First-principles data

Compound, Space group, Case, Theory, Remark, Result
ScAgSn, "F-43m, #216", -, r2SCAN, -, D_calc 6.63 g/cm3; energy above the lowest-energy combination of other phases 21 meV per atom; cohesive energy 3.86 eV per atom; DOS at the Fermi level 0.12 per eV per atom
NiMo6Te6, "C2/m, #12", -, r²SCAN+rVV10, -, compression modulus 41 GPa
double perovskite Nd2ZnIrO6, -, -, r2SCAN, -, average volume per atom 12.3 Å^3/atom
Tb2FeNiC2, "P42/mnm, #136", -, r2SCAN, 4f moments left out, magnetic moment 0.00 μB per atom
ScZr4Ti3Fe16, R3m, -, r2SCAN, -, G 84 GPa; elastic modulus 209 GPa
Ti3Mn3C, "Fd-3m, #227", -, PBEsol, -, average volume per atom 12.1 Å^3/atom
Rb13Fe17O32, "P1, #1", -, r²SCAN+U, -, magnetic moment 0.08 μB per atom
Cs3HSe2O8, "C2/m, #12", -, HSE06, -, calculated lowest direct bandgap 6.09 eV
CoHfS3, "P-3m1, #164", -, HSE06+D3, -, calculated lowest direct bandgap 1.43 eV; D_calc 5.43 g/cm3
Rb2FeAl3, "P4/nmm, #129", -, r2SCAN, -, site magnetic moment (max.) 1.64 μ_B; magnetization 0.00 T; abs((N_↑ − N_↓)/(N_↑ + N_↓)) at E_F 0.00 %; ferromagnetic stabilization energy relative to the lowest competing magnetic order -32 meV per magnetic atom
ZnGa2SnN4, "Pna21, #33", -, HSE06, -, calculated lowest direct bandgap 2.06 eV
La2Ru3Ge, R-3m, (11-23) surface, PBEsol, -, surface energy σ 1.43 J/m²
Sc2Ir2B, "Pmmm, #47", -, r2SCAN, -, average volume per atom 14.5 Å^3/atom
LuNbO3, Pbca, -, r²SCAN+rVV10, -, magnetic moment 0.00 μB per atom
BaC2, I4/mcm, -, r2SCAN, -, magnetic moment 0.00 μB per atom
GaGe2Te, P-3m1, -, r2SCAN, -, D_calc 5.23 g/cm3; energy above the lowest-energy combination of other phases 0 meV per atom; cohesive energy 3.44 eV per atom
Cu2MnFeIn2O8, "P21/m, #11", -, r²SCAN+U, -, G 53 GPa; elastic modulus 143 GPa
Fe11Ni9Si12, Amm2, -, r2SCAN, -, formation energy from the elements -0.35 eV per atom
MnCd, Pm-3m, -, r2SCAN, -, D_calc 7.65 g/cm3; energy above the lowest-energy combination of other phases 72 meV per atom; cohesive energy 2.08 eV per atom; DOS at the Fermi level 0.43 per eV per atom
BiTe3, "R-3m, #166", -, r²SCAN+rVV10, -, magnetic moment 0.00 μB per atom
CoGe7, P-43m, -, r2SCAN, -, formation energy from the elements 0.21 eV per atom
ZnPtO2, "Pm, #6", -, r2SCAN, -, D_calc 10.08 g/cm3; energy above the lowest-energy combination of other phases 88 meV per atom; cohesive energy 4.20 eV per atom; DOS at the Fermi level 0.07 per eV per atom
BaPtO3, "Pm-3m, #221", -, r2SCAN, -, magnetic moment 0.00 μB per atom
Mn2TiO6, "Pnc2, #30", -, r²SCAN+U, -, D_calc 4.91 g/cm3; energy above the lowest-energy combination of other phases 23 meV per atom